Calculated properties

TiSiO4 (F-43m) (+3% biaxial strain in the (001) plane) was studied in PBE0, where its calculated smallest direct gap equals 6.460 eV.
Ca2PF (Pmmn) (+3% biaxial strain in the (001) plane, other dimensions held) was studied in r2SCANh, where its calculated smallest direct gap equals 2.164 eV, its energy relative to the unstrained cell equals 16.42 meV/atom and its mean in-plane stress, positive in tension equals 3.873 GPa.
Within DFT (PBEsol), cubic zinc(II) oxide (F-43m) (+0.8% biaxial strain parallel to (110)) is found to have a calculated smallest direct gap of 0.582 eV. In experiments on unstrained ZnO (zinc blende, F-43m), the band gap is 3.27 eV.
Within HSE06 hybrid DFT, Cd5S4Se (R3m) is found to have a lattice constant a of 4.196 Å, a lattice constant c of 51.46 Å, a density of 4.883 g/cm³, a mean distance to the nearest neighbour of 2.557 Å, a shortest distance from S to its first shell of neighbours of 2.544 Å and a longest distance from S to its first shell of neighbours of 2.559 Å.